harmonic transition-state theory on RPBE//rev-vdW-DF2 run on dissociation of adsorbed N2O into adsorbed NO and N on CO-precovered Rh(111) (9.9 CO per nm²), periodic surface cell of 1.01 square nanometres (remark: the barrier may be too high, as the path starts above the reactants' lowest state; the barrier may be too low, as DFT didn't follow the whole path; an earlier saddle may be higher) finished: log10 of the backward rate constant in s⁻¹ (300 °C, per site at unit coverages) = 3.6, log10 of the reaction probability per collision from the gas (300 °C, if the layer doesn't block it) = -14.4
harmonic transition-state theory on r2SCAN+rVV10//rev-vdW-DF2 run on the reaction Ru(C2H5)Cp(CO)2* + O* → Ru(C2H5)Cp(CO)* + CO2* on Ru(10-15) (remark: the same calculation in rev-vdW-DF2 missed its lab check on barriers; an adsorbate's ring lies on the surface, and has nearly left its metal; a lower path, on which other bonds change too, may exist; a much lower path may exist) finished: log10 of the backward rate constant in s⁻¹ (300 °C, per site at unit coverages) = -15.1
harmonic transition-state theory on RPBE//rev-vdW-DF2 run on reaction Mo(CH2CHCH2)Cp(CO)2* → MoCp(CO)2* + CH2CHCH2* on Mo(321) (remark: DFT didn't follow the whole path) finished: log10 of the backward rate constant in s⁻¹ (300 °C, per site at unit coverages) = -8.0